Calculated properties

Calculations on the (0001) surface plane of InGaO$_3$ (R-3, no. 148) (18.8 Å thick) with DFT-LDA (remark: doubtful: it includes the strain energy of another functional's geometry) yield an E$_{surf}$ of 1.37 J/m².
Calculations on the (010) surface plane of Tl$_3$AsSe$_2$S (Cm, no. 8) (4.8 Å thick) with r2SCAN meta-GGA yield an E$_{surf}$ of 0.23 J/m².
With DFT (PBEsol), we obtain for the (110) surface plane of B2 LiPd (4.2 Å thick) an E$_{surf}$ of 1.13 J/m².
Calculations on the (11-20) surface of TaNbC2 (P-6m2) (9.0 Å film) with PET-MAD-S 1.6 (machine-learned potential) yield an E$_{surf}$ of 2.81 J/m².
With WC, we obtain for the (111) surface plane of L12 Fe$_3$Pt (6.4 Å thick) (remark: doubtful: it includes the strain energy of another functional's geometry) an E$_{surf}$ of 2.23 J/m².
Calculations on the (001) surface plane of orthorhombic TiNiSi (Pnma, no. 62) (3.5 Å thick) with DFT (PBE) yield an E$_{surf}$ of 2.29 J/m².
Calculations on the (0001) surface plane of ilmenite lithium niobate (9.4 Å thick) with DFT (PBEsol) yield an E$_{surf}$ of 0.28 J/m².
Calculations on the (10-10) surface plane of WAl$_5$ (P6$_3$22, no. 182) (8.5 Å thick) with PET-MAD-S 1.6 (machine-learned potential) yield an E$_{surf}$ of 2.21 J/m².
With PET-OMat-S+D3(BJ) (machine-learned potential), we obtain for the (11-20) surface plane of Zn$_5$S$_2$Te$_3$ (R3m, no. 160) (8.2 Å thick) an E$_{surf}$ of 0.39 J/m².
With PW91, we obtain for the (111) surface plane of cubic magnesium germanide (11.0 Å thick) (remark: doubtful: it includes the strain energy of another functional's geometry) an E$_{surf}$ of 0.57 J/m².
With PET-OMAD-S (machine-learned potential), we obtain for the (11-20) surface plane of PdSe (palladium(II) selenide) (P6$_3$/mmc, no. 194) (3.9 Å thick) an E$_{surf}$ of 0.58 J/m².
With DFT (PBE), we obtain for the (010) surface of Sc3In2N5 (Immm) (4.6 Å film) (remark: doubtful: it includes the strain energy of another functional's geometry) an E$_{surf}$ of 0.80 J/m².
Calculations on the (001) surface plane of orthorhombic lithium magnesium nitride (10.0 Å thick) with MACE-MPA-0+D3(BJ) (machine-learned potential) yield an E$_{surf}$ of 2.22 J/m².
Calculations on the (11-20) surface of CoNiSi4 (R-3m) (3.8 Å film) with DFT (PBE) (remark: doubtful: it includes the strain energy of another functional's geometry) yield an E$_{surf}$ of 1.43 J/m².
Calculations on the (010) surface of PdSe2 (Pa-3) (6.3 Å film) with DFT (PBE) yield an E$_{surf}$ of 0.19 J/m².
With DFT (PBE), we obtain for the (100) surface plane of Zn$_2$CdO$_3$ (Cmc2$_1$, no. 36) (5.1 Å thick) an E$_{surf}$ of 0.85 J/m².
With DFT (PBE), we obtain for the (11-20) surface plane of ScInN$_2$ (P3m1, no. 156) (5.3 Å thick) (remark: doubtful: it includes the strain energy of another functional's geometry) an E$_{surf}$ of 1.45 J/m².
Calculations on the (001) surface of W2Re (Fmmm) (6.6 Å film) with PET-OMat-S (machine-learned potential) yield an E$_{surf}$ of 3.21 J/m².
Calculations on the (11-20) surface of wurtzite InSb (P63mc) (4.7 Å film) with SevenNet-l3i5 (machine-learned potential) yield an E$_{surf}$ of 0.26 J/m².
With DFT (PBEsol), we obtain for the (110) surface plane of TiNbSi$_4$ (F222, no. 22) (4.1 Å thick) an E$_{surf}$ of 2.16 J/m².
With r2SCAN meta-GGA, we obtain for the (110) surface of YPdGe (F-43m) (6.8 Å film) (remark: doubtful: it includes the strain energy of another functional's geometry) an E$_{surf}$ of 1.21 J/m².
Calculations on the (010) surface plane of Ru$_2$PtNi (Cm, no. 8) (5.3 Å thick) with r2SCAN meta-GGA (remark: doubtful: it includes the strain energy of another functional's geometry) yield an E$_{surf}$ of 2.61 J/m².
Calculations on the (100) surface plane of IrCo$_4$ (C2/m, no. 12) (10.9 Å thick) with SevenNet-l3i5 (machine-learned potential) yield an E$_{surf}$ of 2.49 J/m².
Calculations on the (111) surface plane of fluorite-type cobalt disilicide (Fm-3m, no. 225) (18.6 Å thick) with r2SCAN meta-GGA (remark: doubtful: it includes the strain energy of another functional's geometry) yield an E$_{surf}$ of 1.65 J/m².
With DFT (PBEsol), we obtain for the (11-20) surface of InBAs2 (P3m1) (7.5 Å film) an E$_{surf}$ of 0.15 J/m².
With RPBE, we obtain for the (110) surface of AlN (F-43m) (7.7 Å film) (remark: doubtful: it includes the strain energy of another functional's geometry) an E$_{surf}$ of 2.34 J/m².
Calculations on the (100) surface plane of BaSi (barium monosilicide) (Cmcm, no. 63) (7.4 Å thick) with DFT (PBEsol) yield an E$_{surf}$ of 0.89 J/m².
Calculations on the (11-20) surface plane of MnFeNi (P3m1, no. 156) (3.7 Å thick) with DFT (PBEsol) (remark: doubtful) yield an E$_{surf}$ of 3.23 J/m².
With PET-OMat-S (machine-learned potential), we obtain for the (111) surface plane of γ′-Ni$_3$Ga (8.3 Å thick) an E$_{surf}$ of 1.63 J/m².
With vdW-DF-cx, we obtain for the (010) surface plane of Co$_2$AgCu (Cm, no. 8) (5.2 Å thick) (remark: doubtful: it includes the strain energy of another functional's geometry) an E$_{surf}$ of 2.20 J/m².
Calculations on the (100) surface plane of FeB-type hafnium monosilicide (6.8 Å thick) with DFT (PBEsol) yield an E$_{surf}$ of 2.65 J/m².
With DFT (PBE), we obtain for the (001) surface plane of CsI$_3$ (cesium triiodide) (Pnma, no. 62) (5.2 Å thick) an E$_{surf}$ of 0.05 J/m².